Simulation summary

compound & symmetry & theory & energy relative to the composition-weighted average of SnO2 and ZrO2 in their P42/mnm forms [meV per atom] \\
\hline
Zr3SnO8 & Immm & rigid-ion Morse (force field) & 2.310 \\